First-principles data

PW91 predicts that Si3Sn2Ge (space group Cm) has an energy of mixing from SiGe and SiSn in the Cm structure of 4.396 meV/atom.